Computed values

| Compound | Space group | System | Theory | Remark | Result |
|---|---|---|---|---|---|
| AlH3* on Al-terminated NiAl(100) | - | - | detailed balance with unit sticking on r²SCAN+rVV10//rev-vdW-DF2 | the same calculation in rev-vdW-DF2 missed its lab check on binding energies | log10 of the desorption rate constant in s⁻¹ (200 °C) -16.6; log10 of the desorption rate constant in s⁻¹ (300 °C) -10.7; log10 of the desorption rate constant in s⁻¹ (400 °C) -6.7 |
| one Ni atom adsorbed on the Mo(110) slab with an applied equibiaxial tensile strain of 1.5% | - | - | RPBE | the same calculation in r2SCAN+rVV10 missed its lab check on metal adatoms | adsorption energy from the free atom (negative if bound) -4.104 eV |
| wurtzite AlN | P63mc | B on Al's site next to Y on Al's site, charge -1, spin 1/2, about Cs symmetry, nucleus: Al with 4 N at 1.89 to 1.92 Å, 3.13 Å from the atom with the most spin, mean of 2 alike | PBEsol on HSE06 geometries | - | quadrupole coupling eQVzz/h of ²⁷Al -2.40 MHz; net spin on the atom (in its Voronoi cell) 0.018 electrons |
| wurtzite GaN | P63mc | As on N's site next to B on Ga's site, charge +1, spin 1/2, about Cs symmetry, nucleus: B with 3 N at 1.57 Å and 1 As at 2.22 Å, part of the defect, 2.22 Å from the atom with the most spin | PBEsol on HSE06 geometries | - | isotropic ¹¹B hyperfine coupling a -7.33 MHz; axial ¹¹B hyperfine coupling b (A∥ = a + 2b) 4.15 MHz; quadrupole coupling eQVzz/h of ¹¹B 2.04 MHz; net spin on the atom (in its Voronoi cell) 0.062 electrons |
| zircon-type hafnium silicate | - | pair made of a Si-on-Hf antisite defect and a Si-on-Hf antisite defect, charge +2, spin 1, about C1 symmetry, nucleus: Si with 4 O at 1.60 to 1.70 Å, 1.7 Å from the atom with the most spin | r²SCAN on HSE06 geometries | - | net spin on the atom (in its Voronoi cell) -0.009 electrons |
| [Fe(C10H13N2O8)(H2O)]⁰(aq) | - | distorted octahedral, sextet, ligand bound by 2 amine N and 3 carboxyl O, protonated at carboxyl O; ligand, in any protonation state: ethylenediaminetetraacetate | B3LYP-D4/C-PCM with no outer waters | - | O-H bond length of the most positive H 0.972 Å; zero-point energy 724.6 kJ/mol; coordination number of Fe 6 |
| reaction NiCp(NO)* → Ni(cyclo[CCHCHCHCH])(NO)* + H* on Ni/Si-terminated NiSi(111) precovered with 1.9 (Cp) per nm² | - | slab cell with a surface area of 1.54 nm² | rev-vdW-DF2 | this method missed its lab check on clean surfaces' barriers; the clean surface's cell may differ in width | energy of the transition state less that on the clean surface, both relative to the gas -0.09 eV |
| Pt-for-Ru substitution in amorphous Ru72B28 | - | average over sites | r²SCAN | not checked against measurements; a learned potential made the glass | substitution energy (against bulk Pt and bulk Ru) 0.04 eV |
| m-zirconia | - | pair made of O-site C and O-site C, charge +1, spin 1/2, on the O site with 3 Zr at a mean 2.09 Å and the O site with 3 Zr at a mean 2.09 Å, about C1 symmetry, nucleus: O with 4 Zr at 2.16 to 2.28 Å, 2.97 Å from the atom with the most spin | r²SCAN on HSE06 geometries | - | quadrupole coupling eQVzz/h of ¹⁷O 0.49 MHz; net spin on the atom (in its Voronoi cell) 0.024 electrons |
| HfB2 | P6/mmm | V on Hf's site, rich limits set by the pure elements or spontaneous vacancies, ignoring other compounds | PBEsol on r²SCAN geometries | not checked against measurements; may not be converged with the cell's size | solution energy (Hf-rich, V from bulk V) 1.72 eV; solution energy (B-rich, V from bulk V) -1.52 eV |
| the reaction OH* → H* + O* on Ru/Si-terminated CsCl-type RuSi(110) precovered with 12.3 Si per nm² | - | 0.97 nm² cell | rev-vdW-DF2 | not checked against measurements | reaction energy (each species adsorbed separately) -1.17 eV |
| transition state for gas-phase oxidative addition of H2S to Rh(CH2CHCH2)(CO)2 to give RhH(CH2CHCH2)(SH)(CO)2 | - | singlet-state reaction | ωB97X-D3(BJ) | - | magnitude of the imaginary frequency 688 cm-1; total Hirshfeld charge on the first reactant's atoms 0.16 e |